Q: What does vdW-DF3-opt1 give for a (100)-oriented surface of Sn2Si3C2Ge3 (space group I-4m2) (d_slab = 5.6 Å)?
A: The average DOS within approximately ±0.2 eV of the Fermi level is 0.482 states/eV per atom.

Task: estimate the PBEsol result for the (11-20) surface of Ti2RhC (space group R-3m) (5.9 Å film).
Answer: average DOS within approximately ±0.2 eV of the Fermi level 0.615 states/eV per atom